At the MACE-MPA-0 (machine-learned potential) level, the vanadium platinum germanide VPt7Ge2 [I4/mmm, tetragonal] shows a bulk modulus of 194 GPa.
According to rVV10, C34H16 [P21/c, monoclinic] ((001)-plane biaxial strain: -2.25%, cell clamped out of plane) has a hole mass (harmonic mean over directions) of 2.210 m_e, an energy relative to the unstrained cell of 1.338 meV/atom and a mean in-plane stress, positive in tension of -1.167 GPa.
According to WC+SOC, intermetallic Zr3Pd2NiAl3 [P-62m, hexagonal] has a density of states within about 0.2 eV of the Fermi level of 0.478 states/eV per atom.
At the evGW0@PBEsol level, the calcium hafnium zirconium oxide Ca2Hf2ZrO8 [C2/m, monoclinic] shows a calculated smallest direct gap of 6.526 eV.
At the r²SCAN+rVV10 level, the titanium platinum sulfide Ti4PtS10 [C2/m, monoclinic] (biaxial ε∥ = +3%, (001) plane) shows an energy relative to the unstrained cell of 15.84 meV/atom and a mean in-plane stress, positive in tension of 4.434 GPa.
At the MEAM (force field) level, intermetallic Mn2FeNi3 [P4/mmm, tetragonal] shows a volume of 11.6 Å³/atom.
According to HSE06, intermetallic MoPt3 [Pm-3m, cubic] has a density of states within about 0.2 eV of the Fermi level of 0.556 states/eV per atom, a spin polarisation near the Fermi level of 72.33 %, a shear modulus (Hill average) of 109.3 GPa, a Young's modulus (Hill average) of 289.0 GPa, an elastic constant C11 of 366.1 GPa and an elastic constant C12 of 223.4 GPa.
At the r2SCAN level, güggenite (MgCu2O3) (+0.5% uniaxial deformation along [100]) shows an energy relative to the unstrained cell of 0.166 meV/atom and a uniaxial stress, positive in tension of 1.470 GPa.